First-principles data

Al diffusion along the coincidence interface of Ru(0001) with Ta-terminated WC-type TaN(0001), 16:13 heterointerface supercell, azimuthal angle 13.9°, misfit strain of 2.2% and 2.2% accommodated in TaN; RPBE (remark: the same calculation in r2SCAN missed its lab check; an idealized interface); relative energy of substitutional Al, referenced to the most stable Al state there 0.00 eV; energy of the Al_Ru–V_Ru pair relative to the most stable Al state there 1.25 eV